formula & space group & functional & result \\
\hline
Ba₂TeO₅ & C2/c & DFT-r2SCAN & volume 16.0 Å³/atom \\
strontium magnesium phosphide (SrMg₇P) & I4mm & r2SCAN, from the optical spectrum & plasma energy of the free electrons 4.45 eV \\
potassium fluoride (KF₃) & R3̄m & DFT-HSE06 & volume 15.5 Å³/atom \\
CsAcSe2 & R-3m & DFT-HSE06 & calculated least direct gap 3.39 eV \\